First-principles data

Within r²SCAN, monoclinic BK₃Sb₂ (C2/c) is found to have a formation energy from the elements of -0.31 eV/atom.
Within GGA-PBEsol, InZrN2 (P4/mmm) is found to have a c13 of 129.8 GPa, a c33 of 307.9 GPa, a c44 of 44.32 GPa, a Voigt-Reuss-Hill Poisson ratio ν_VRH of 0.326, an isotropic aggregate V_P of 6.254 km s⁻¹ and a polycrystalline transverse sound velocity of 3.179 km s⁻¹.
monoclinic PS₂Y₃ (C2/m) (C2/m-type ordering) was studied in MS2 (remark: doubtful: it includes the strain energy of another functional's geometry), where its formation energy from the elements equals -2.09 eV/atom.
Within GGA-PBEsol, orthorhombic AgZn₅ intermetallic (Cmmm) ((001)-plane biaxial strain: +2.4%) is found to have a volume per atom of 14.5 Å³/atom.